Relaxed structures from a DFT study of interstitial N in Ga3AlP4 (P-43m)

They can include metastable forms and reference structures, such as a clean host or a free molecule. Learned potentials proposed many of the starting structures, and made any amorphous part.

A periodic cell (Al6Ga18NP24, charge -3), relaxed in r2SCAN with forces of up to 0.19 eV/Å left:
49
Lattice="-5.4595 -5.4595 5.4595 -5.4595 5.4595 5.4595 -5.4595 0 -10.9189" pbc="T T T"
P -6.845 1.335 -6.872
P -9.505 -1.441 -6.787
Al -10.888 -0.055 -5.483
Al -5.446 -0.01 -5.514
Ga -8.203 2.636 -5.481
Ga -7.962 -2.983 -5.252
P -9.753 -4.082 -4.103
P -6.848 -1.201 -4.095
P -9.584 1.342 -4.108
P -4.093 1.335 -4.113
Ga -10.905 2.774 -2.788
Ga -10.961 -2.678 -2.698
Ga -2.776 -0.058 -2.742
Ga -8.245 0.006 -2.681
Ga -5.468 2.638 -2.74
P -12.282 1.36 -1.574
P -4.164 -1.436 -1.435
P -9.508 4.135 -1.442
P -9.663 -1.283 -1.278
P -6.817 1.341 -1.339
P -6.862 -4.082 -1.206
Ga -8.247 -2.677 0.024
Al -5.445 -0.054 -0.025
Al -0.064 0.006 -0.034
Ga -8.169 2.765 -0.043
Al -11.169 0.232 0.233
P -12.294 -1.573 1.346
P -1.403 -1.37 1.306
N -12.266 1.304 1.316
P -4.105 1.339 1.345
P -6.801 -1.383 1.384
P -9.365 1.355 1.352
P -6.802 4.08 1.373
Ga -13.447 0.199 2.481
Ga -11.161 2.471 2.47
Ga -5.433 -2.731 2.739
Ga -2.766 -0.053 2.725
Ga -8.122 0 2.735
Ga -5.455 2.708 2.729
P -6.861 -4.114 4.033
P -9.576 -1.366 4.065
P -6.796 1.35 4.128
Ga -8.211 -2.755 5.419
Ga -8.231 2.736 5.413
Al -10.938 0.001 5.478
P -6.857 -1.387 6.769
P -9.569 1.355 6.795
Ga -8.198 -0.005 8.107
P -9.549 -1.366 9.546

A periodic cell (Al6Ga18NP24, charge -1), relaxed in r2SCAN with forces of up to 0.32 eV/Å left:
49
Lattice="-5.4595 -5.4595 5.4595 -5.4595 5.4595 5.4595 -5.4595 0 -10.9189" pbc="T T T"
Ga -8.215 -0.029 -8.139
P -9.567 -1.394 -6.758
P -6.923 1.374 -6.74
Ga -8.001 -2.674 -5.494
Al -5.408 0.056 -5.498
Al -10.941 -0.011 -5.412
Ga -8.251 2.785 -5.429
Al -11.03 -5.3 -5.291
P -9.047 -4.368 -4.382
P -6.714 -1.304 -4.106
P -9.547 1.361 -4.089
N -10.653 -4.015 -4.016
Ga -8.169 -0.018 -2.761
Ga -5.4 2.676 -2.754
Ga -10.874 2.751 -2.762
Ga -11.156 -2.738 -2.738
Ga -2.697 -0.018 -2.749
Ga -13.723 0.052 -2.631
P -9.544 -1.452 -1.465
P -4.061 -1.371 -1.369
P -12.179 1.374 -1.408
P -6.807 1.35 -1.385
P -9.501 4.138 -1.408
Al -10.861 -0.048 -0.059
Ga -8.149 -2.726 -0.033
Al -5.437 0 -0.008
Ga -8.165 2.744 -0.027
P -9.479 -4.107 1.334
P -12.179 -1.428 1.345
P -9.524 1.349 1.326
P -6.812 -1.351 1.353
P -1.404 -1.39 1.396
P -4.084 1.349 1.374
P -6.792 4.069 1.363
Ga -8.178 -0.003 2.727
Ga -10.865 2.73 2.706
Ga -5.479 -2.72 2.756
Ga -13.439 -0.033 2.757
Ga -5.422 2.72 2.757
P -6.859 -4.083 4.076
P -9.556 -1.371 4.086
P -6.818 1.349 4.105
P -12.178 1.379 4.131
P -4.209 4.153 4.177
Ga -8.193 -2.72 5.464
Al -10.876 -0.006 5.495
Ga -8.185 2.708 5.483
P -6.948 -1.273 6.86
P -9.573 1.389 6.865

A periodic cell (Al6Ga18NP24, charge +1), relaxed in r2SCAN with forces of up to 0.21 eV/Å left:
49
Lattice="-5.4595 -5.4595 5.4595 -5.4595 5.4595 5.4595 -5.4595 0 -10.9189" pbc="T T T"
Ga -8.199 0.041 -8.163
P -9.555 -1.341 -6.816
P -6.789 1.421 -6.834
Ga -8.188 -2.72 -5.469
Al -5.468 0.035 -5.451
Al -10.861 0.082 -5.464
Ga -8.024 2.93 -5.49
P -9.534 -4.137 -4.152
P -6.808 -1.367 -4.123
P -9.446 1.512 -4.143
P -4.161 1.401 -4.038
Ga -10.917 -2.776 -2.851
Ga -8.136 0.05 -2.823
Ga -10.907 2.844 -2.849
Ga -2.784 0.016 -2.707
Ga -5.567 -2.663 -2.596
Ga -5.467 2.707 -2.58
P -9.469 -1.444 -1.563
P -12.396 1.499 -1.611
P -6.927 -4.043 -1.253
P -4.148 -1.316 -1.314
P -6.898 1.342 -1.3
P -9.606 4.08 -1.328
Al -10.98 -0.008 -0.715
Ga -8.262 -2.666 0.103
Al -5.498 0.026 0.069
Ga -8.387 2.584 0.068
N -10.937 0.037 1.077
P -1.402 -1.284 1.318
P -6.883 -1.309 1.433
P -4.113 1.39 1.407
P -6.964 4.016 1.401
P -12.086 -1.131 1.621
P -9.797 1.196 1.665
Ga -5.496 -2.695 2.748
Ga -13.718 0.055 2.838
Ga -5.486 2.742 2.755
Ga -8.199 -0.021 2.894
P -6.852 -4.073 4.083
P -9.586 -1.378 4.224
P -6.836 1.413 4.152
Al -5.474 -5.438 5.399
Ga -8.179 -2.739 5.506
Al -11.047 -0.031 5.502
Ga -8.242 2.761 5.476
P -6.791 -1.318 6.79
P -9.663 1.394 6.783
Ga -8.275 0.02 8.054
P -9.535 -1.316 9.52

A periodic cell (Al6Ga18NP24, charge +3), relaxed in r2SCAN with forces of up to 0.40 eV/Å left:
49
Lattice="-5.4595 -5.4595 5.4595 -5.4595 5.4595 5.4595 -5.4595 0 -10.9189" pbc="T T T"
P -6.922 1.411 -6.794
P -9.642 -1.376 -6.727
Ga -7.915 -2.504 -5.647
Al -5.476 0.101 -5.46
Al -10.971 0.022 -5.365
Ga -8.169 2.81 -5.342
N -10.393 -4.125 -4.139
P -6.772 -1.306 -4.067
P -9.555 1.4 -4.084
Ga -11.023 -2.774 -2.782
Ga -10.847 2.856 -2.787
Ga -8.196 0.027 -2.723
Ga -2.817 0.021 -2.688
Ga -13.636 0.133 -2.642
Ga -5.389 2.686 -2.629
P -9.539 -1.448 -1.462
P -12.114 1.42 -1.403
P -9.552 4.188 -1.369
P -6.767 -4.022 -1.313
P -4.139 -1.349 -1.339
P -6.853 1.387 -1.341
P -14.828 -0.732 -0.719
Ga -8.196 -2.7 0.021
Al -10.813 -0.031 -0.039
Al -5.514 0.003 0.018
Ga -8.223 2.752 -0.004
Al -0.488 0.191 0.187
P -14.377 0.854 0.851
P -9.56 -4.06 1.368
P -12.121 -1.403 1.401
P -6.852 -1.341 1.404
P -9.544 1.373 1.363
P -4.134 1.382 1.399
P -6.898 4.159 1.389
P -1.54 -1.38 1.481
Ga -5.803 2.489 2.526
Ga -10.887 2.741 2.718
Ga -5.516 -2.715 2.775
Ga -8.227 0.002 2.758
Ga -2.855 0.019 2.838
Ga -13.322 -0.172 2.952
P -7.003 -3.979 4.084
P -9.61 -1.305 4.145
P -6.903 1.367 4.199
Ga -8.284 -2.631 5.509
Al -10.924 0.031 5.533
Ga -8.298 2.746 5.512
P -6.924 -1.317 6.897
P -9.604 1.384 6.913

A periodic cell (Al6Ga18NP24, charge -2, atomic moments summing to 0.7 μB), relaxed in r2SCAN with forces of up to 0.15 eV/Å left:
49
Lattice="-5.4595 -5.4595 5.4595 -5.4595 5.4595 5.4595 -5.4595 0 -10.9189" pbc="T T T"
P -6.826 1.334 -6.887
P -9.493 -1.437 -6.795
Al -5.439 0.003 -5.51
Ga -8.208 2.63 -5.503
Ga -7.925 -2.907 -5.319
P -9.625 -4.088 -4.113
P -6.852 -1.187 -4.085
P -9.596 1.341 -4.129
P -4.099 1.334 -4.088
Ga -10.899 2.778 -2.8
Ga -10.918 -2.696 -2.719
Ga -2.769 -0.054 -2.724
Ga -8.266 0.027 -2.684
Ga -5.484 2.634 -2.72
P -12.277 1.351 -1.587
P -4.17 -1.431 -1.423
P -9.517 4.14 -1.439
P -9.655 -1.294 -1.288
P -6.852 1.343 -1.322
P -6.867 -4.07 -1.202
Ga -8.263 -2.679 0.047
Al -5.471 -0.049 -0.015
Ga -8.216 2.768 -0.03
Al -11.169 0.161 0.16
P -12.3 -1.583 1.339
P -1.388 -1.359 1.298
N -12.194 1.306 1.296
P -4.113 1.334 1.346
P -6.825 -1.373 1.394
P -9.47 1.354 1.359
P -6.829 4.073 1.377
Ga -13.399 0.156 2.532
Ga -11.149 2.583 2.571
Ga -5.438 -2.729 2.743
Ga -8.181 -0.011 2.746
Ga -2.755 -0.05 2.713
Ga -5.466 2.704 2.724
P -6.843 -4.118 4.054
P -9.595 -1.38 4.083
P -6.819 1.342 4.105
Al -5.473 -5.457 5.425
Ga -8.213 -2.766 5.426
Al -5.44 -0.061 5.42
Ga -8.225 2.731 5.413
Al -10.945 -0.007 5.487
P -6.841 -1.406 6.765
P -9.572 1.357 6.794
Ga -8.199 -0.02 8.094
P -9.544 -1.375 9.53

A periodic cell (Al6Ga18NP24, atomic moments summing to 0.5 μB), relaxed in r2SCAN with forces of up to 0.42 eV/Å left:
49
Lattice="-5.4595 -5.4595 5.4595 -5.4595 5.4595 5.4595 -5.4595 0 -10.9189" pbc="T T T"
P -9.594 -1.386 -6.771
P -6.907 1.365 -6.773
Ga -7.978 -2.601 -5.559
Al -5.39 0.062 -5.514
Al -10.946 0.005 -5.415
Ga -8.22 2.772 -5.429
P -8.939 -4.227 -4.244
P -6.701 -1.294 -4.121
P -9.536 1.362 -4.099
N -10.562 -4.115 -4.033
Ga -11.148 -2.759 -2.781
Ga -8.162 -0.019 -2.768
Ga -10.872 2.745 -2.773
Ga -2.722 -0.025 -2.746
Ga -5.376 2.655 -2.747
Ga -13.707 0.053 -2.646
P -9.547 -1.467 -1.495
P -4.083 -1.366 -1.358
P -6.806 1.35 -1.388
P -12.183 1.371 -1.412
P -9.5 4.12 -1.415
P -15.092 -1.238 -1.21
Al -10.848 -0.054 -0.071
Ga -8.151 -2.731 -0.048
Al -5.452 0.014 0.014
Ga -8.158 2.734 -0.023
Al -0.231 0.124 0.167
P -9.471 -4.109 1.325
P -12.142 -1.457 1.333
P -9.521 1.344 1.317
P -6.821 -1.361 1.353
P -1.456 -1.417 1.414
P -4.111 1.387 1.41
P -6.803 4.084 1.371
Ga -8.176 0 2.721
Ga -10.862 2.726 2.695
Ga -5.494 -2.732 2.752
Ga -13.384 -0.128 2.783
Ga -2.786 -0.018 2.777
Ga -5.449 2.778 2.805
P -6.901 -4.072 4.079
P -9.558 -1.362 4.081
P -12.178 1.373 4.115
P -6.827 1.363 4.113
Ga -8.231 -2.709 5.47
Al -10.883 -0.013 5.493
Ga -8.224 2.693 5.478
P -6.937 -1.289 6.844
P -9.585 1.372 6.871

A periodic cell (Al6Ga18NP24, charge +2, atomic moments summing to 0.6 μB), relaxed in r2SCAN with forces of up to 0.23 eV/Å left:
49
Lattice="-5.4595 -5.4595 5.4595 -5.4595 5.4595 5.4595 -5.4595 0 -10.9189" pbc="T T T"
Ga -8.315 0.001 -8.055
P -6.933 1.422 -6.779
P -9.642 -1.394 -6.709
Ga -7.956 -2.603 -5.597
Al -5.469 0.087 -5.477
Al -10.961 0.016 -5.35
Ga -8.157 2.836 -5.328
N -10.491 -4.096 -4.102
P -6.771 -1.315 -4.09
P -9.538 1.41 -4.093
Ga -11.057 -2.765 -2.77
Ga -10.835 2.84 -2.786
Ga -8.186 0.016 -2.741
Ga -2.807 0.005 -2.703
Ga -5.372 2.672 -2.663
Ga -13.638 0.166 -2.608
P -9.539 -1.447 -1.468
P -12.087 1.44 -1.412
P -6.839 1.38 -1.355
P -9.532 4.195 -1.396
P -6.767 -4.037 -1.33
P -4.134 -1.355 -1.342
P -14.803 -0.676 -0.663
Ga -8.19 -2.71 0.001
Al -10.816 -0.03 -0.048
Al -5.511 0 0.015
Ga -8.221 2.76 -0.03
Al -0.496 0.204 0.208
P -14.427 0.925 0.93
P -9.537 -4.088 1.353
P -12.083 -1.414 1.406
P -6.856 -1.344 1.398
P -9.534 1.378 1.35
P -4.126 1.369 1.405
P -6.88 4.146 1.38
P -1.54 -1.386 1.486
Ga -5.796 2.479 2.525
Ga -10.891 2.741 2.71
Ga -5.521 -2.711 2.779
Ga -13.361 -0.123 2.844
Ga -8.229 0.004 2.754
P -7.007 -3.991 4.08
P -9.603 -1.319 4.139
P -6.895 1.361 4.203
Ga -8.274 -2.629 5.516
Al -10.922 0.033 5.515
Ga -8.297 2.743 5.521
P -6.943 -1.294 6.921
P -9.61 1.382 6.916

A periodic cell (Al6Ga18NP24, charge +1), relaxed in r2SCAN with forces of up to 0.57 eV/Å left:
49
Lattice="-5.4595 -5.4595 5.4595 -5.4595 5.4595 5.4595 -5.4595 0 -10.9189" pbc="T T T"
P -6.796 1.358 -6.955
P -9.526 -1.356 -6.837
Al -5.398 0.091 -5.591
Ga -8.182 2.637 -5.568
Ga -8.129 -2.741 -5.55
Al -10.905 -0.014 -5.464
P -6.802 -1.245 -4.285
P -9.535 -4.096 -4.208
P -4.098 1.348 -4.055
P -9.532 1.35 -4.123
Ga -5.375 -2.483 -2.974
Ga -10.865 -2.74 -2.792
Ga -8.149 -0.008 -2.783
Ga -10.897 2.724 -2.779
Ga -13.619 -0.036 -2.73
Ga -2.76 -0.03 -2.677
P -9.401 -1.473 -1.4
P -12.218 1.327 -1.411
P -6.821 1.35 -1.386
P -9.504 4.102 -1.425
P -4.14 -1.385 -1.327
N -6.77 -4.119 -0.454
Al -10.84 -0.071 -0.091
Al -5.484 0.017 0.021
Ga -8.171 2.73 -0.033
Ga -8.091 -2.729 0.222
P -12.223 -1.492 1.195
P -9.555 1.34 1.319
P -4.102 1.364 1.359
P -6.808 -1.285 1.476
P -6.883 4.021 1.451
Ga -13.693 -0.214 2.431
Ga -10.921 -2.708 2.746
Ga -2.721 -0.03 2.669
Ga -5.446 -2.719 2.769
Ga -8.242 0.041 2.806
Ga -5.465 2.683 2.755
P -12.286 1.392 3.404
P -6.869 -4.065 4.091
P -6.832 1.355 4.132
P -4.092 4.072 4.071
P -9.678 -1.269 4.151
Al -5.489 5.446 5.396
Ga -8.245 -2.689 5.461
Ga -8.209 2.693 5.471
Al -11.054 0.049 5.678
P -6.802 -1.374 6.802
P -6.82 4.074 6.784
P -9.54 1.363 6.891

A periodic cell (Al6Ga18NP24, charge +1, atomic moments summing to 1.1 μB), relaxed in r2SCAN with forces of up to 0.24 eV/Å left:
49
Lattice="-5.4595 -5.4595 5.4595 -5.4595 5.4595 5.4595 -5.4595 0 -10.9189" pbc="T T T"
P -6.81 1.358 -6.912
P -9.516 -1.352 -6.826
Ga -8.139 -2.753 -5.528
Al -10.898 -0.008 -5.462
Al -5.432 0.058 -5.546
Ga -8.191 2.666 -5.537
P -9.6 -4.093 -4.233
P -6.798 -1.316 -4.213
P -9.52 1.338 -4.105
P -4.139 1.341 -4.041
Ga -10.885 -2.744 -2.777
Ga -10.903 2.709 -2.772
Ga -13.619 -0.032 -2.726
Ga -8.151 -0.035 -2.749
Ga -2.76 -0.019 -2.698
P -9.429 -1.488 -1.375
P -12.225 1.327 -1.396
P -6.798 1.348 -1.401
P -9.528 4.096 -1.409
P -4.114 -1.399 -1.341
N -6.798 -4.101 -0.452
Al -10.839 -0.059 -0.075
Al -0.061 -0.013 -0.084
Ga -8.121 2.741 -0.068
Al -5.479 -0.002 0.003
Ga -8.134 -2.769 0.223
P -12.244 -1.441 1.246
P -9.466 1.338 1.265
P -4.103 1.363 1.339
P -6.858 4.064 1.413
P -6.799 -1.321 1.45
Ga -13.819 -0.194 2.412
Ga -10.708 2.895 2.453
Ga -2.728 -0.011 2.677
Ga -5.461 2.698 2.728
Ga -10.925 -2.691 2.751
Ga -5.435 -2.715 2.774
Ga -8.206 0.025 2.781
P -12.321 1.394 3.385
P -6.88 -4.06 4.073
P -9.663 -1.251 4.143
P -6.816 1.36 4.116
P -4.101 4.076 4.07
Ga -8.24 -2.677 5.451
Ga -8.182 2.7 5.473
Al -11.008 0.103 5.648
P -6.806 -1.366 6.807
P -6.815 4.082 6.798
P -9.515 1.385 6.898

A periodic cell (Al6Ga18NP24, charge -1), relaxed in r2SCAN with forces of up to 0.27 eV/Å left:
49
Lattice="-5.4595 -5.4595 5.4595 -5.4595 5.4595 5.4595 -5.4595 0 -10.9189" pbc="T T T"
Al -5.452 0.003 -10.857
Ga -8.168 -0.292 -8.187
P -6.87 1.305 -6.897
P -9.527 -1.501 -6.734
Al -10.823 0.009 -5.471
Al -5.468 -0.029 -5.492
Ga -8.14 2.71 -5.464
Ga -8.146 -2.815 -5.387
P -6.783 -1.408 -4.088
P -12.189 -1.29 -4.087
P -9.447 1.316 -4.089
P -4.123 1.352 -4.108
P -12.155 3.954 -4.086
P -9.531 -4.136 -4.029
Ga -10.91 -2.747 -2.725
Ga -13.601 0.005 -2.71
Ga -8.117 -0.035 -2.702
Ga -2.77 0.014 -2.717
Ga -10.806 2.642 -2.707
Ga -5.432 2.691 -2.668
P -9.527 -1.404 -1.36
P -4.056 -1.433 -1.38
P -14.965 -1.3 -1.291
P -6.726 1.25 -1.297
P -12.223 1.333 -1.33
P -9.495 4.048 -1.34
Ga -8.175 -2.771 0.009
Al -10.863 -0.041 0.021
Ga -8.083 2.698 0.006
Al -5.271 -0.119 0.166
P -4.302 1.841 1.1
P -9.494 1.355 1.335
P -12.235 -1.405 1.384
P -6.813 -1.442 1.378
N -3.983 0.226 1.45
P -6.834 4.18 1.381
Ga -13.615 -0.053 2.749
Ga -8.127 0.01 2.683
Ga -10.865 2.687 2.715
Ga -5.452 -2.789 2.76
Ga -5.444 2.897 2.779
P -9.508 -1.296 4.049
P -6.724 1.352 4.049
P -6.836 -4.115 4.139
P -12.256 1.346 4.086
Ga -8.085 -2.571 5.423
Ga -8.111 2.682 5.429
Al -10.879 0.012 5.461
P -9.503 1.356 6.832

A periodic cell (Al6Ga18NP24, atomic moments summing to 0.5 μB), relaxed in r2SCAN with forces of up to 0.40 eV/Å left:
49
Lattice="-5.4595 -5.4595 5.4595 -5.4595 5.4595 5.4595 -5.4595 0 -10.9189" pbc="T T T"
Al -5.448 0.005 -10.856
P -6.889 1.294 -6.927
P -9.537 -1.488 -6.757
Al -5.479 -0.034 -5.506
Ga -8.139 2.699 -5.468
Ga -8.146 -2.801 -5.405
Al -10.789 0.016 -5.449
P -6.781 -1.404 -4.089
P -12.176 -1.287 -4.085
P -9.424 1.329 -4.052
P -4.144 1.346 -4.11
P -12.177 3.959 -4.106
P -9.533 -4.123 -4.046
Ga -10.905 -2.75 -2.724
Ga -13.595 0.008 -2.71
Ga -8.07 -0.036 -2.654
Ga -2.791 0.019 -2.725
Ga -10.821 2.653 -2.702
Ga -5.424 2.707 -2.681
P -4.039 -1.477 -1.404
P -9.517 -1.408 -1.355
P -14.962 -1.298 -1.288
P -12.221 1.333 -1.329
P -9.499 4.055 -1.349
P -6.653 1.282 -1.225
Ga -8.19 -2.806 -0.003
Al -10.86 -0.048 0.017
Ga -8.101 2.709 0.013
Al -5.293 -0.262 0.144
P -9.492 1.348 1.329
P -4.149 1.952 1.276
P -6.838 -1.492 1.39
P -12.238 -1.407 1.376
N -4.052 0.317 1.381
P -6.85 4.185 1.381
Ga -2.741 -0.288 2.679
Ga -13.621 -0.051 2.73
Ga -8.122 0.009 2.669
Ga -10.876 2.668 2.697
Ga -5.454 -2.811 2.767
Ga -5.53 2.937 2.848
P -9.509 -1.284 4.039
P -6.845 -4.132 4.137
P -12.259 1.333 4.074
P -6.725 1.328 4.064
Ga -8.033 -2.524 5.36
Ga -8.117 2.649 5.432
Al -10.885 0.013 5.461
P -9.508 1.342 6.837

A periodic cell (Al6Ga18NP24, charge +1), relaxed in r2SCAN with forces of up to 0.29 eV/Å left:
49
Lattice="-5.4595 -5.4595 5.4595 -5.4595 5.4595 5.4595 -5.4595 0 -10.9189" pbc="T T T"
P -6.794 -1.325 -9.547
Ga -8.166 0.002 -8.163
P -9.548 -1.338 -6.797
P -6.806 1.377 -6.815
Ga -8.19 -2.734 -5.466
Al -5.433 -0.008 -5.492
Ga -8.183 2.747 -5.468
P -6.824 -1.341 -4.138
P -9.566 1.381 -4.123
P -9.458 -4.096 -4.004
Ga -5.411 -2.617 -2.781
Ga -8.207 0.004 -2.78
Ga -2.657 0.047 -2.768
Ga -5.46 2.621 -2.818
Ga -10.912 2.736 -2.753
Ga -10.92 -2.727 -2.722
P -12.382 1.369 -1.475
P -9.586 -1.315 -1.394
P -4.052 -1.269 -1.416
P -6.832 1.333 -1.402
P -9.523 4.072 -1.355
P -6.624 -3.833 -1.176
Al -11.013 0.002 -0.062
Ga -8.231 -2.599 0.023
Al -16.284 -0.004 0.043
Al -5.454 0.014 -0.012
Ga -8.257 2.606 -0.023
P -9.495 -4.117 1.294
P -12.271 -1.368 1.383
P -6.856 -1.27 1.39
P -9.656 1.335 1.354
P -4.08 1.334 1.38
P -6.926 3.861 1.463
Ga -8.244 0.056 2.735
Ga -5.502 -2.614 2.766
Ga -5.454 2.614 2.807
Ga -13.5 0.008 2.88
P -9.431 -1.586 3.976
P -6.715 -4.128 4.084
P -4.102 4.087 4.061
P -6.875 1.336 4.151
Ga -8.149 2.852 5.408
Ga -8.109 -2.855 5.459
Al -10.88 -0.73 5.477
Al -5.478 -0.01 5.479
N -10.953 1.066 5.465
P -9.773 1.626 6.601
P -6.847 -1.391 6.799
Ga -8.334 0.001 8.022

A periodic cell (Al6Ga18NP24, charge +1), relaxed in r2SCAN with forces of up to 0.20 eV/Å left:
49
Lattice="-5.4595 -5.4595 5.4595 -5.4595 5.4595 5.4595 -5.4595 0 -10.9189" pbc="T T T"
Ga -8.304 -0.008 -8.038
P -6.944 1.44 -6.765
P -9.635 -1.402 -6.697
Ga -7.983 -2.674 -5.559
Al -5.47 0.081 -5.498
Al -10.958 0.009 -5.344
Ga -8.152 2.856 -5.323
P -8.997 -4.476 -4.469
N -10.551 -4.088 -4.071
P -6.767 -1.316 -4.112
P -9.53 1.415 -4.103
Ga -11.076 -2.776 -2.776
Ga -8.183 0.006 -2.759
Ga -10.828 2.832 -2.793
Ga -2.804 -0.001 -2.713
Ga -5.358 2.655 -2.684
Ga -13.639 0.188 -2.581
P -9.543 -1.448 -1.475
P -6.832 1.371 -1.364
P -12.067 1.457 -1.418
P -9.52 4.2 -1.415
P -6.765 -4.055 -1.339
P -4.134 -1.362 -1.349
P -14.786 -0.637 -0.626
Al -10.821 -0.031 -0.055
Ga -8.183 -2.718 -0.017
Al -5.504 0.001 0.014
Ga -8.224 2.765 -0.05
Al -0.49 0.231 0.244
P -9.523 -4.108 1.335
P -9.528 1.379 1.342
P -12.057 -1.424 1.414
P -6.856 -1.345 1.39
P -4.116 1.367 1.409
P -6.873 4.136 1.374
P -1.541 -1.394 1.48
Ga -5.788 2.477 2.527
Ga -10.902 2.739 2.702
Ga -5.527 -2.705 2.792
Ga -13.386 -0.095 2.77
Ga -8.23 0.003 2.751
P -7.01 -4.008 4.077
P -9.6 -1.33 4.138
P -6.895 1.36 4.204
Ga -8.255 -2.625 5.52
Al -10.921 0.033 5.509
Ga -8.305 2.739 5.532
P -6.956 -1.272 6.941
P -9.62 1.382 6.925

A periodic cell (Al12Ga36NP48, charge -1), relaxed in r2SCAN with forces of up to 0.14 eV/Å left:
97
Lattice="5.4595 10.9189 5.4595 5.4595 5.4595 -10.9189 -5.4595 10.9189 -5.4595" pbc="T T T"
P 1.356 17.758 -15.016
Ga 0.047 13.612 -13.653
Ga 2.726 16.396 -13.646
P 1.356 15.03 -12.29
P 4.097 17.758 -12.274
Al -0.058 16.403 -10.973
Al 5.447 5.465 -10.905
Ga 2.781 8.374 -10.946
Al -0.003 10.934 -10.921
Ga -2.733 13.609 -10.87
Ga 2.726 13.668 -10.92
Al 5.463 16.39 -10.906
Ga 2.718 19.117 -10.911
Al 5.464 21.818 -10.902
P 1.361 12.299 -9.556
P -1.372 15.028 -9.558
P 4.085 15.027 -9.561
P 1.327 17.74 -9.59
P 4.155 9.653 -9.544
P 6.824 17.752 -9.54
P 4.1 20.454 -9.53
Ga 5.432 8.191 -8.198
Ga 8.181 10.923 -8.192
Ga -2.777 10.955 -8.178
Ga 2.743 10.961 -8.173
Ga -0.003 13.666 -8.189
Ga 5.464 13.664 -8.199
Ga 2.724 16.41 -8.192
Ga 8.189 16.391 -8.165
Ga 2.728 21.836 -8.188
Ga -0.029 8.377 -8.144
Ga 5.45 19.075 -8.126
P 3.995 6.804 -6.921
P 6.835 14.991 -6.85
P 6.83 20.557 -6.881
P 6.808 9.555 -6.829
P 1.37 9.653 -6.764
P -1.381 12.304 -6.824
P 4.108 12.312 -6.809
P 1.356 15.027 -6.831
P 4.138 17.641 -6.777
P 9.535 17.778 -6.784
P 1.385 20.454 -6.817
P 4.097 23.209 -6.823
Al 0.01 5.464 -5.471
Ga -2.715 8.201 -5.482
Ga 2.717 8.192 -5.485
Al 5.465 10.93 -5.451
Ga 8.204 13.642 -5.479
Ga -2.737 13.667 -5.457
Ga 2.717 13.663 -5.453
Al 0.008 16.39 -5.454
Ga 2.789 19.076 -5.466
Al -0.013 10.974 -5.424
Al 5.608 16.294 -5.306
P 6.559 18.238 -4.363
P 1.359 6.839 -4.103
P -1.371 9.574 -4.097
P 4.086 9.556 -4.109
P 1.354 12.314 -4.074
P 6.827 12.297 -4.09
P 9.632 14.93 -4.108
P -1.368 15.027 -4.094
P 4.066 14.99 -4.082
P 1.374 17.753 -4.093
P 4.035 20.56 -4.091
N 6.89 16.627 -4.016
Ga -2.722 5.496 -2.775
Ga -0.021 2.744 -2.714
Ga 2.73 5.479 -2.732
Ga -0.001 8.207 -2.733
Ga 5.464 8.198 -2.74
Ga 2.724 10.923 -2.734
Ga 5.437 13.641 -2.713
Ga 0.003 13.676 -2.711
Ga 8.165 16.133 -2.746
Ga 2.749 16.39 -2.73
Ga 0.005 19.102 -2.722
P 1.363 4.118 -1.369
P -1.368 6.845 -1.378
P 4.102 6.841 -1.36
P 1.361 9.567 -1.365
P 4.094 12.256 -1.35
P 1.38 15.027 -1.352
P -1.353 17.715 -1.362
P 4.135 17.776 -1.388
P 1.356 20.489 -1.358
P 6.808 14.926 -1.281
Al 0.032 5.515 -0.01
Ga 2.745 8.218 0.007
Al 5.475 10.901 0.007
Ga 2.733 13.643 0.008
P 1.388 17.751 1.327
P 1.383 6.856 1.356
P 4.106 9.569 1.382
P 6.786 12.291 1.391
P 4.098 15.029 1.359
